DFT results

Compound	Space group	Case	Method	Remark	Result
trigonal NbSe2Te2W	P3m1, trigonal	I on the Te site (next to 3 Nb), substitution level 1/8	PBE+D3(BJ)	-	DOS within ~0.4 eV of EF 0.330 states/eV per atom
trigonal GaIn2SeTe2	P3m1, trigonal	Pb on the In site (next to 6 Te), 12.5% Pb-doped	LDA	-	DOS within ~0.4 eV of EF 0.408 states/eV per atom
trigonal GaGe2SbTe5	P3m1, trigonal	Cd on the Ga site, substitution level 1/4	PBEsol	-	DOS within ~0.4 eV of EF 0.336 states/eV per atom
hexagonal HfSe2Te2W	P-6m2, hexagonal	As on the Te site, substitution level 1/8	rev-vdW-DF2	-	DOS within ~0.4 eV of EF 0.402 states/eV per atom
hexagonal C2SiW	P63mc, hexagonal	-	optB86b-vdW	-	DOS within ~0.4 eV of EF 0.399 states/eV per atom
orthorhombic ordered Ta0.5Nb0.5C	Pmma, orthorhombic	Sn on the Nb site, substitution level 1/8	r2SCAN+SOC	-	DOS within ~0.4 eV of EF 0.342 states/eV per atom
trigonal CNbTa	P3m1, trigonal	-	PBEsol	-	DOS within ~0.4 eV of EF 0.375 states/eV per atom
rutile IrO2	-	-	PBE	-	DOS within ~0.4 eV of EF 0.495 states/eV per atom
rock-salt TiC	Fm-3m	Bi substituting for Ti, 1 in 16	AM05	-	DOS within ~0.4 eV of EF 0.225 states/eV per atom
cubic CGe3Si4	P-43m, cubic	-	GFN1-xTB (tight binding)	-	DOS within ~0.4 eV of EF 0.168 states/eV per atom; highest Gamma-point phonon wavenumber of the calculated cell 428.4 1/cm; mixing enthalpy with respect to F-43m SiGe and F-43m SiC 138.2 meV per atom
tetragonal In4NSb3	P-4m2, tetragonal	Cd on the In site (next to 2 N), 12.5% Cd-doped	PBEsol	-	DOS within ~0.4 eV of EF 0.243 states/eV per atom
C15 HfZn2	Fd-3m	-	revPBE	doubtful	DOS within ~0.4 eV of EF 0.903 states/eV per atom